Calculated properties

Calculations on Cu4HfS4 in I-42m with r²SCAN yield a vibrational free energy (50 K) of 33 meV/atom, a vibrational free energy (100 K) of 29 meV/atom, a vibrational free energy (200 K) of 9 meV/atom, a vibrational free energy (298 K) of -22 meV/atom, a vibrational free energy (600 K) of -157 meV/atom and a vibrational free energy (1000 K) of -396 meV/atom.
Calculations on TbCl2F in C2/c with r²SCAN yield a vibrational free energy (50 K) of 34 meV/atom, a vibrational free energy (100 K) of 31 meV/atom, a vibrational free energy (200 K) of 13 meV/atom, a vibrational free energy (298 K) of -16 meV/atom, a vibrational free energy (600 K) of -145 meV/atom and a vibrational free energy (1000 K) of -376 meV/atom.
Calculations on RuN2 in Pnnm with r²SCAN yield a vibrational free energy (50 K) of 87 meV/atom, a vibrational free energy (100 K) of 86 meV/atom, a vibrational free energy (200 K) of 80 meV/atom, a vibrational free energy (298 K) of 69 meV/atom, a vibrational free energy (600 K) of 1 meV/atom and a vibrational free energy (1000 K) of -141 meV/atom.
With r2SCAN+U+rVV10, we obtain for γ-iron oxyhydroxide in Cmc2₁ a vibrational free energy (50 K) of 128 meV/atom, a vibrational free energy (100 K) of 127 meV/atom, a vibrational free energy (200 K) of 122 meV/atom, a vibrational free energy (298 K) of 111 meV/atom, a vibrational free energy (600 K) of 47 meV/atom and a vibrational free energy (1000 K) of -85 meV/atom.
Calculations on KAgNpS3 in Cmcm with r²SCAN yield a vibrational free energy (50 K) of 29 meV/atom, a vibrational free energy (100 K) of 24 meV/atom, a vibrational free energy (200 K) of 2 meV/atom, a vibrational free energy (298 K) of -31 meV/atom, a vibrational free energy (600 K) of -175 meV/atom and a vibrational free energy (1000 K) of -425 meV/atom.
With r²SCAN, we obtain for trigonal lithium hexafluorozirconate a vibrational free energy (50 K) of 55 meV/atom, a vibrational free energy (100 K) of 54 meV/atom, a vibrational free energy (200 K) of 44 meV/atom, a vibrational free energy (298 K) of 26 meV/atom, a vibrational free energy (600 K) of -69 meV/atom and a vibrational free energy (1000 K) of -251 meV/atom.
Calculations on tetragonal MgFeCrO₄ in P4₁22 with r2SCAN+U yield a vibrational free energy (50 K) of 75 meV/atom, a vibrational free energy (100 K) of 74 meV/atom, a vibrational free energy (200 K) of 69 meV/atom, a vibrational free energy (298 K) of 58 meV/atom, a vibrational free energy (600 K) of -13 meV/atom and a vibrational free energy (1000 K) of -160 meV/atom.
Calculations on Ca2MgPt2 in Immm with r²SCAN yield a vibrational free energy (50 K) of 27 meV/atom, a vibrational free energy (100 K) of 22 meV/atom, a vibrational free energy (200 K) of 0.0 meV/atom, a vibrational free energy (298 K) of -34 meV/atom, a vibrational free energy (600 K) of -180 meV/atom and a vibrational free energy (1000 K) of -433 meV/atom.
Calculations on rhombohedral Ag₄SnP₁₀ in R3m with r²SCAN yield a vibrational free energy (50 K) of 44 meV/atom, a vibrational free energy (100 K) of 41 meV/atom, a vibrational free energy (200 K) of 24 meV/atom, a vibrational free energy (298 K) of -1 meV/atom, a vibrational free energy (600 K) of -119 meV/atom and a vibrational free energy (1000 K) of -334 meV/atom.
With r2SCAN+rVV10, we obtain for tetragonal MgCdGe₂As₄ in I-4 a vibrational free energy (50 K) of 32 meV/atom, a vibrational free energy (100 K) of 27 meV/atom, a vibrational free energy (200 K) of 7 meV/atom, a vibrational free energy (298 K) of -23 meV/atom, a vibrational free energy (600 K) of -159 meV/atom and a vibrational free energy (1000 K) of -399 meV/atom.
With r²SCAN, we obtain for Heusler ScPd₂In a vibrational free energy (50 K) of 23 meV/atom, a vibrational free energy (100 K) of 17 meV/atom, a vibrational free energy (200 K) of -9 meV/atom, a vibrational free energy (298 K) of -45 meV/atom, a vibrational free energy (600 K) of -202 meV/atom and a vibrational free energy (1000 K) of -470 meV/atom.
Calculations on YAM (YAM) with r²SCAN yield a vibrational free energy (50 K) of 70 meV/atom, a vibrational free energy (100 K) of 69 meV/atom, a vibrational free energy (200 K) of 61 meV/atom, a vibrational free energy (298 K) of 45 meV/atom, a vibrational free energy (600 K) of -37 meV/atom and a vibrational free energy (1000 K) of -202 meV/atom.
Calculations on monoclinic hydrogen iodide (HI) in C2/c with r2SCAN+rVV10 yield a vibrational free energy (50 K) of 85 meV/atom, a vibrational free energy (100 K) of 77 meV/atom, a vibrational free energy (200 K) of 50 meV/atom, a vibrational free energy (298 K) of 15 meV/atom, a vibrational free energy (600 K) of -128 meV/atom and a vibrational free energy (1000 K) of -368 meV/atom.